DFT results

LDA gives hcp scandium in P63/mmc (remark: doubtful) a mean Fermi velocity of 2.443 10⁵ m/s.